DFT results

Hf2AsP (R3m), Zr substitutional on Hf (Zr(Hf)) (site 2 of 2), 1 in 26; BEEF-vdW; near-Fermi-level density of states (DOS, window half-width ≈ 0.4 eV): 0.201 states/eV per atom
L1₁-ordered CuPt; GGA-PBEsol; near-Fermi-level density of states (DOS, window half-width ≈ 0.4 eV): 0.543 states/eV per atom
Ti3Zr3GeSi2 (P-62m); HSE06; near-Fermi-level density of states (DOS, window half-width ≈ 0.4 eV): 0.432 states/eV per atom
SrMgPt2Zn (I-4m2), neutral Zn-on-Pt antisite, 25-atom cell; r2SCAN+SOC; near-Fermi-level density of states (DOS, window half-width ≈ 0.4 eV): 0.371 states/eV per atom